Simulation summary

* second intermediate in the aqueous cleavage of the Ge-N bond of GeF3-NH2 (a cluster model of the oxidised surface of a nitride of Ge) by H2O2 (keeping its O-O bond), 3 further explicit waters, etchant at 1 mol/L, associative path; at this point: adduct: B3LYP-D4/C-PCM Ge–N(leaving group) distance 1.846 Å, germanium–oxygen distance in the new bond 1.839 Å, angle between the newly bound group and the leaving group at the reaction center 122 °
* wurtzite AlN [P63mc], Ga on Al's site next to Li on Al's site, charge -1, spin 1/2, about Cs symmetry, nucleus: N with 2 Al at 1.88 Å, 1 Ga at 1.93 Å and 1 Li at 2.36 Å, with the most spin: r2SCAN on HSE06 geometries ¹⁴N quadrupole coupling constant e²qQ/h 4.51 MHz, net spin within the atom's Voronoi cell 0.686 electrons
* nickel monosilicide [Pnma, no. 62], randomly placed Al atoms on Si sites, Si-site fraction 12%, overall site fraction 6.2/100: DFT-PBEsol typical Al–Al NN distance 3.15 Å, typical separation of Al from its nearest Si neighbour 2.68 Å, typical separation of Al from its nearest Ni neighbour 2.37 Å, typical Si–Si NN distance 2.64 Å, typical separation of Si from its nearest Ni neighbour 2.27 Å, typical Ni–Ni NN distance 2.62 Å
* amorphous In-Ga oxide (In:Ga = 1:2), metal atom (of those within 4 Å) whose 1s level changes most at interstitial H (charge +1): LAK ΔSCF on r2SCAN geometries (remark: not checked against measurements; a learned potential made the glass; without the cell's charged background, about 0.2 eV higher per unit of positive charge; some sites aren't minima in HSE06; some sites include a lasting rearrangement of the glass) ΔE_B(In 3d) relative to the In average in the defect-free film (mean of 11 sites where the atom is In) 0.11 eV, ΔE_B(In 3d) relative to the In average in the defect-free film (minimum of 11 In sites) -0.22 eV, In 3d chemical shift with respect to the average In 3d binding energy in the defect-free film, highest of 11 sites where that atom is indium 0.56 eV, mean In 3d core-level binding-energy shift over the 3 sites bonded to 5 O (relative to the In mean in the defect-free film) 0.24 eV, mean In 3d core-level binding-energy shift over the 7 sites bonded to 6 O (relative to the In mean in the defect-free film) 0.01 eV